amorphous HfO2 surface with an OH density of 6.7 nm⁻², methylsilane adsorbed, 1.19 nm² surface unit cell | HSE06-D3(BJ)//r2SCAN+rVV10 (remark: not checked against measurements; one patch of a glass that a learned potential made) | E_ads of the molecule (negative = bound) -0.73 eV
the gas-phase dissociative ionization e⁻ + PH2(SiH3) → PH2 + SiH3⁺ + 2 e⁻ | r2SCAN-D4//ωB97X-D3(BJ) (remark: not checked against measurements) | Eth (thermochemical, 0 K) 11.16 eV
bare TiN(100), full inhibitor layer of butanethiol (bound by BuSH → C4H9S* + ½ H2), 1.78 nm² cell, 5.6 molecules per nm² | r2SCAN+rVV10 (remark: its electronic state is in doubt) | work function Φ 3.79 eV
the reaction AlI3* + NiCl2* → AlClI3* + NiCl* on Al/Ni-terminated NiAl(110) | optB88-vdW//rev-vdW-DF2 (remark: this method puts whole depositions too far uphill; an adsorbate has partly split) | energy of reaction with all species adsorbed separately -0.22 eV
α-Al2O3, complex of Al-site C and interstitial O, charge +2, spin 1/2, about C1 symmetry, nucleus: O with 1 O at 1.40 Å and 3 Al at 1.93 to 2.09 Å, 3.22 Å from the atom with the most spin | PBEsol on HSE06 geometries | ¹⁷O isotropic hyperfine coupling constant -6.10 MHz | axial component of the ¹⁷O hyperfine tensor, (A∥ − A_iso)/2 -9.19 MHz | ¹⁷O quadrupole coupling constant -17.1 MHz | local spin population from Voronoi analysis 0.039 electrons
amorphous SiO2 surface with an OH density of 4.1 nm⁻², reaction O-H* + (O)2AlEt* → (O)3Al* + C2H6 (later ligand exchange; following O-H* + AlEt3 → O-AlEt2* + C2H6 and then O-H* + O-AlEt2* → (O)2AlEt* + C2H6; the grafted Al is bonded to two O of the surface), surface cell area 1.45 nm² | HSE06-D3(BJ)//r2SCAN+rVV10 (remark: r2SCAN+rVV10 missed its lab check on barriers; may be largely strain; one patch of a glass that a learned potential made) | activation energy 1.44 eV
gaseous ZnH(OSiMe3)⁻, doublet, anion of: hydrido(trimethylsiloxo)zinc | ωB97X-D3(BJ) | Hirshfeld charge q(Zn) -0.10 e | net Hirshfeld charge on the single-atom hydrogen ligand of the central zinc -0.24 e | Hirshfeld charge on the trimethylsiloxo ligand -0.66 e | net Hirshfeld spin population at the Zn site 0.81 | Hirshfeld Nα − Nβ for the terminal H on the central Zn 0.11 | Hirshfeld spin population on the trimethylsiloxo ligand 0.08
TiCl4 on clean Au(111), associative (non-dissociative) adsorption at 0.86 nm⁻² | rev-vdW-DF2 (remark: the same calculation in r2SCAN+rVV10 missed its lab check; the real surface's reconstruction is left out) | energy of adsorption, negative when adsorption is favorable -0.49 eV
the bcc W(110) / about 5 Å of melt-quenched TaN / bcc W(110) junction, mean of 3 small samples, listed from the bottom up, close-packed rows parallel | r2SCAN + Landauer transport (remark: this method missed its lab check on sharp joins of pure metals; a learned potential made the glass; the film has reacted with the leads) | RA product 3.30 fΩ m²
reaction RhCp(CO)2(g) + 12 H2O(g) → Rh(s) + 7 CO2(g) + 29/2 H2(g) | r2SCAN+rVV10//rev-vdW-DF2 (remark: this method missed its lab check, putting depositions too far uphill) | reaction energy from total electronic energies 4.83 eV | ΔrG at 200 °C, pi = 1 bar for every gas -1.69 eV | ΔrG at 300 °C, pi = 1 bar for every gas -2.53 eV | ΔrG at 400 °C, pi = 1 bar for every gas -3.41 eV
an isolated pair of neutral Rb and Hg atoms, lowest electronic state found, relative to the separate atoms | scalar-relativistic MP2 (remark: not checked against measurements) | interatomic potential energy U(r) at r = 3 Å 0.297 eV | interatomic potential energy U(r) at r = 3.25 Å 0.088 eV | interatomic potential energy U(r) at r = 3.5 Å -0.004 eV
W(NH2)⁻ + O dissociation channel of isolated WO(NH2)⁻ | ωB97M-V//ωB97X-D3(BJ) (remark: not checked against measurements; a ground state's spin is unsure) | energy of dissociation at 0 K 8.00 eV
amorphous phase of In-Ga-Zn-O with 1:3:6 cation stoichiometry, O atom (bonded to 1 In, 1 Ga and 1 Zn; 3.33 Å from the defect) at interstitial H (charge +1; as a hydroxyl; nearest metals Ga at 2.4 Å, Zn at 2.6 Å, Zn at 2.7 Å, Zn at 2.8 Å and Ga at 3.2 Å) | HSE06 on r2SCAN geometries (remark: such values missed their lab check; a learned potential made the glass) | nuclear quadrupole coupling constant C_Q of ¹⁷O 3.91 MHz
adsorbed BO on W(110) | optB88-vdW//rev-vdW-DF2 (remark: the same calculation in rev-vdW-DF2 missed its lab check) | formation energy referenced to gas-phase BH3, H2O and H2 -2.58 eV
Ru (0001), bare, reaction HfI4 → HfI3* + I* at a full inhibitor layer of pyridine (bound by pyridine → pyridine*; 2.5 per nm²), less one molecule per cell,, surface cell area 1.57 nm², p = 10 Pa | transition-state theory on r2SCAN+rVV10 (remark: not checked against measurements; other bonds change too; the inhibitors move aside, over an unknown barrier; with estimated vibrations) | Arrhenius activation energy for reaction from the adsorbed state (250 °C) 0.23 eV | log₁₀ of the Arrhenius prefactor for the surface reaction starting from the adsorbed state, in s⁻¹, at 250 °C 13.1 | lg(k/s⁻¹) for the reaction starting from the adsorbed state, 250 °C 10.9 | log10 kr (reverse reaction, kr in s⁻¹) at 250 °C 11.4 | lg(rf / s⁻¹) per site, reverse reaction excluded, T = 250 °C 3.9
the gas-phase dissociative electron attachment e⁻ + BH2(PH3) → BH(PH3) + H⁻ | B2GP-PLYP-D3(BJ)//ωB97X-D3(BJ) (remark: not checked against measurements) | Eth (thermochemical, 0 K) 3.65 eV
hydroxylated m-ZrO2(-111) slab carrying 4.5 bridging OH per nm², reaction HfCpCl3 → Hf(C5H5)Cl2* + Cl* (HfCpCl3 = trichloro(cyclopentadienyl)hafnium), surface cell area 1.33 nm², p = 10 Pa | transition-state theory on HSE06-D3(BJ)//r2SCAN+rVV10 (remark: r2SCAN+rVV10 missed its lab check on sticking probabilities; includes a rearrangement of the surface; the product can fall back, so it assumes a further step that takes 1 s) | common logarithm of the net per-site reaction rate in s⁻¹ at 150 °C, competition from other reactions ignored 1.9 | common logarithm of the net per-site reaction rate in s⁻¹ at 250 °C, competition from other reactions ignored 1.5 | common logarithm of the net per-site reaction rate in s⁻¹ at 350 °C, competition from other reactions ignored 1.2 | common logarithm of the net per-site reaction rate in s⁻¹ at 450 °C, competition from other reactions ignored 0.9
reaction CoH(PF3)4(g) + SiH4(g) → CoSi(s) + 4 PF3(g) + 5/2 H2(g) | ωB97M(2) with measured sublimation enthalpies and rev-vdW-DF2's formation energy of the solid (remark: the same calculation in ωB97M-V missed its lab check) | reaction enthalpy at 298 K 2.68 eV
4H-SiC in P63mc, Nb on Si's site, on the quasi-cubic site of Si, net spin 1 μB at charge 0 and 2 μB at charge -1 | HISS (remark: this method missed its lab check) | acceptor ionization energy (0/-1) 3.13 eV | acceptor level (0/-1) below Ec 0.55 eV
β-Ga2O3 (C2/m) with Sb on 8.33% of the Ga sites (3.2×10²¹ cm⁻³), periodic array of neutral dopants, site beside 6 O, at the undoped r2SCAN lattice, site symmetry m, no spin-orbit coupling | LAK on r2SCAN geometries (remark: not checked against measurements; one dopant per cell can't show mixed charge states) | host-band free-carrier count per dopant 0.00
short-circuited VN(111)/ZrO2(111)/VN(111) capacitor with a ferroelectric Pca2_1 film and N-terminated electrodes, thickness: 6 cation planes, electrodes: VN (B1) strained to the film, model: abrupt single-domain, P reference: cubic fluorite | r2SCAN+rVV10 (remark: this method missed its lab check; the electrode is strained by up to 6.5%; an electrode reconstructed; includes any change in the interface's bonding) | change in electron Schottky barrier height on polarization reversal (P away from minus toward the electrode) -0.36 eV | change in electron Schottky barrier height on polarization reversal, scaled to a thick film (P away from minus toward the electrode) -0.32 eV | effective interfacial screening length -0.044 angstrom
amorphous In-Ga-Zn oxide (In:Ga:Zn = 4:1:1), O atom (bonded to 3 In and 1 Zn; 2.56 Å from the defect) at an O vacancy holding one H (charge -1; as H on metal; the missing O was bonded to 3 In and 1 Ga; nearest metals In at 1.6 Å, In at 1.7 Å, In at 2.5 Å, In at 3.3 Å and In at 3.4 Å) | LAK on r2SCAN geometries (remark: such values missed their lab check; a learned potential made the glass; it may ionize in a larger cell; metals trap two of the electrons, and in HSE06 such forms are almost never as stable as charge +1) | nuclear quadrupole coupling constant C_Q of ¹⁷O -4.04 MHz
an O vacancy holding one H in amorphous In-Ga-Zn oxide (In:Ga:Zn = 1:3:2), charge +1, with H bonded to Ga at 1.72 Å, Ga at 1.74 Å, and 2.66 Å from the nearest O | r²SCAN (remark: a learned potential made the glass; this method's wavenumbers just missed their lab check) | highest-frequency H vibrational mode (harmonic) 1564 cm-1 | net atomic charge of H from Bader analysis -0.48 e
tetragonal rutile SnO2, Sn-site Si, most stable geometry for each charge state | HSE06 (remark: the supercell may bias an open shell's anisotropy; not checked against measurements) | ΔEf (q = +1, EF = E_VBM) at a hydrostatic volume change ΔV/V0 = -1.5% -234 meV | ΔEf (q = +1, EF = E_VBM) at a hydrostatic volume change ΔV/V0 = +1.5% 212 meV | E_form(ε_biax = -2%) − E_form(ε_biax = 0), (001) plane, q = +1, EF = EV -320 meV | E_form(ε_biax = +2%) − E_form(ε_biax = 0), (001) plane, q = +1, EF = EV 152 meV | change in defect formation energy at -1% strain under uniaxial stress along [100], charge state +1, Fermi level at the VBM -30 meV | change in defect formation energy at +1% strain under uniaxial stress along [100], charge state +1, Fermi level at the VBM 24 meV